Computed values

Pt3Pd in P4/mmm, tetragonal was studied in GGA-PBEsol, where its resistivity times mean free path, ρλ (in the basal plane) equals 3.914 10⁻¹⁶ Ω m² and its resistivity times mean free path, ρλ (along c) equals 4.263 10⁻¹⁶ Ω m². VTaC2 in R-3m, rhombohedral was studied in GGA-PBEsol, where its resistivity times mean free path, ρλ (in the basal plane) equals 8.675 10⁻¹⁶ Ω m² and its resistivity times mean free path, ρλ (along c) equals 11.17 10⁻¹⁶ Ω m². Within GGA-PBEsol, Ru3Ir in R-3m is found to have a resistivity times mean free path, ρλ (in the basal plane) of 3.736 10⁻¹⁶ Ω m² and a resistivity times mean free path, ρλ (along c) of 4.568 10⁻¹⁶ Ω m². TaRuRhAl in P4mm (on the lattice of TaRuCoAl) was studied in GGA-PBEsol, where its resistivity times mean free path, ρλ (in the basal plane) equals 6.692 10⁻¹⁶ Ω m² and its resistivity times mean free path, ρλ (along c) equals 48.88 10⁻¹⁶ Ω m². Mo2Ta in I4/mmm, tetragonal was studied in GGA-PBE, where its resistivity times mean free path, ρλ (in the basal plane) equals 8.662 10⁻¹⁶ Ω m² and its resistivity times mean free path, ρλ (along c) equals 10.37 10⁻¹⁶ Ω m². PbTaSe2 in P-6m2, hexagonal (pressurized to 4 GPa) was studied in GGA-PBEsol, where its resistivity times mean free path, ρλ (in the basal plane) equals 13.39 10⁻¹⁶ Ω m² and its resistivity times mean free path, ρλ (along c) equals 53.41 10⁻¹⁶ Ω m². Rh2Ni in I4/mmm, tetragonal (at the lattice parameters of NiCu2) was studied in GGA-PBEsol, where its resistivity times mean free path, ρλ (in the basal plane) equals 3.532 10⁻¹⁶ Ω m² and its resistivity times mean free path, ρλ (along c) equals 3.431 10⁻¹⁶ Ω m². Within GGA-PBE, hcp Ti is found to have a resistivity times mean free path, ρλ (in the basal plane) of 12.75 10⁻¹⁶ Ω m², a resistivity times mean free path, ρλ (along c) of 10.23 10⁻¹⁶ Ω m², a Poisson's ratio (Hill average) of 0.321, a longitudinal speed of sound in a polycrystal of 6.121 km/s, a transverse speed of sound in a polycrystal of 3.145 km/s and an elastic Debye temperature of 405.1 K. When it is measured, the Poisson's ratio is 0.33 (alpha, hcp, commercially pure), the longitudinal speed of sound is 6.1 km/s (298 K), the transverse speed of sound is 3.12 km/s (commercially pure) and the Debye temperature is 420 K (α, calorimetric). Within GGA-PBEsol, GaInP2 in R-3m, rhombohedral is found to have a resistivity times mean free path, ρλ (in the basal plane) of 8.380 10⁻¹⁶ Ω m² and a resistivity times mean free path, ρλ (along c) of 8.925 10⁻¹⁶ Ω m². TaW2 in P-3m1 was studied in GGA-PBEsol, where its resistivity times mean free path, ρλ (in the basal plane) equals 8.633 10⁻¹⁶ Ω m² and its resistivity times mean free path, ρλ (along c) equals 8.446 10⁻¹⁶ Ω m². Within GGA-PBEsol, Cu3Pt in R-3m, rhombohedral (at the lattice parameters of CoCu3) is found to have a resistivity times mean free path, ρλ (in the basal plane) of 6.512 10⁻¹⁶ Ω m² and a resistivity times mean free path, ρλ (along c) of 9.891 10⁻¹⁶ Ω m². Within GGA-PBE, NbAlN2 in P3m1 is found to have a resistivity times mean free path, ρλ (in the basal plane) of 16.91 10⁻¹⁶ Ω m² and a resistivity times mean free path, ρλ (along c) of 16.62 10⁻¹⁶ Ω m². 9R Li was studied in BLYP, where its resistivity times mean free path, ρλ (in the basal plane) equals 9.319 10⁻¹⁶ Ω m², its resistivity times mean free path, ρλ (along c) equals 9.684 10⁻¹⁶ Ω m² and its energy relative to the bcc structure equals -3.09 meV/atom. Within GGA-PBE, SrSi2 in P-3m1, trigonal (at the lattice parameters of CaSi2) is found to have a resistivity times mean free path, ρλ (in the basal plane) of 25.03 10⁻¹⁶ Ω m² and a resistivity times mean free path, ρλ (along c) of 36.40 10⁻¹⁶ Ω m². La2CH in R-3m, rhombohedral was studied in GGA-PBEsol, where its resistivity times mean free path, ρλ (in the basal plane) equals 14.64 10⁻¹⁶ Ω m² and its resistivity times mean free path, ρλ (along c) equals 31.66 10⁻¹⁶ Ω m². D022-TiGa3 in I4/mmm (on the lattice of TiAl3) was studied in GGA-PBEsol, where its resistivity times mean free path, ρλ (in the basal plane) equals 14.05 10⁻¹⁶ Ω m² and its resistivity times mean free path, ρλ (along c) equals 14.51 10⁻¹⁶ Ω m².